- diamond cubic Si in Fd-3m, Al on Si's site next to a vacancy of Si, charge -1, spin 1, about D3d symmetry, nucleus: Si with 4 Si at 2.35 to 2.36 Å, 3.96 Å from the atom with the most spin, mean of 12 alike: hybrid DFT (HSE06) (remark: the ground state is unsure; the isotropic part lacks core polarization) ²⁹Si isotropic hyperfine coupling constant -4.30 MHz, anisotropic ²⁹Si hyperfine constant b (A∥ = a + 2b) -1.45 MHz